First-principles data

According to DFT (LDA), Mg2CdSn2Te5 [R3m] has an atomic volume of 36.0 Å^3/atom.
At the DFT-HSE06 level, InAl3P2Sb2 [P-4m2] shows a theoretical min. direct gap of 1.734 eV, a hole effective mass (harmonic mean over directions) of 0.234 m0, a G_VRH of 36.95 GPa, an aggregate Young's modulus Y (VRH) of 93.46 GPa, a C11 of 123.2 GPa and a C12 of 27.01 GPa.